Calculations on monoclinic Pb₅SrTe₆ [C2/m, no. 12] with PET-OMat-S (machine-learned potential) (remark: without LO-TO splitting) yield a highest phonon wavenumber at q = 0 (without LO–TO splitting) of 115 cm⁻¹.
Calculations on RuAlO3 [R-3] with SevenNet-0 (machine-learned potential) yield a frequency of the lowest Γ-point optical mode (negative values denote imaginary frequencies) of -103.7 cm⁻¹.
With rMGGAC, we obtain for tetragonal CoMnS₂ [P-4m2, no. 115] a density of states within about 0.2 eV of the Fermi energy of 0.555 states/eV per atom and an average Fermi velocity of 2.389 10⁵ m/s.
With PET-OMat-S (machine-learned potential), we obtain for tetragonal As₆Ba₄BiMg₈Sn [I-42m, no. 121] an elastic stiffness constant C44 of 15.09 GPa, a νH of 0.353, a longitudinal wave velocity of the polycrystalline aggregate of 3.460 km/s, a vt (polycrystal) of 1.648 km/s and a Debye temperature from elastic wave velocities of 183.8 K.
With r²SCAN, we obtain for orthorhombic IrMnRhV [Pmmm, no. 47] (+1.5% biaxial strain in the (001) plane) (remark: doubtful) a net magnetic moment μ of 0.53 μB/atom.
Calculations on tetragonal AlCdPt₆ [P4/mmm, no. 123] (on the lattice of Pt6InAl) with HSE yield a density of states within about 0.2 eV of the Fermi energy of 0.543 states/eV per atom.
Calculations on ScCuS2 [R-3m] with r²SCAN yield a harmonic average of the effective mass of holes over crystal directions of 0.497 m₀.
Calculations on tetragonal Al₂GaIn₂Sb₅ [I-4m2, no. 119] with r²SCAN yield a calculated lowest direct band-gap energy E_dir of 0.654 eV.
With HSE, we obtain for monoclinic Au₂In₂Sc₃Zn₂ [Cm, no. 8] an average volume per atom of 19.6 Å³ per atom.
With WC, we obtain for orthorhombic Br₃ClCs₂Ge [Immm, no. 71] a formation enthalpy of -1.63 eV atom⁻¹.
Calculations on rhombohedral HgPbSeTe [R3m, no. 160] with vdW-DF-cx yield a calculated lowest direct band-gap energy E_dir of 0.590 eV.
With rev-vdW-DF2, we obtain for Ta2ReS4Se2 [P3m1] a density of states within about 0.2 eV of the Fermi energy of 0.737 states/eV per atom, a spin polarization around the Fermi energy of 12.09 % and a maximum local spin moment of 0.430 Bohr magnetons.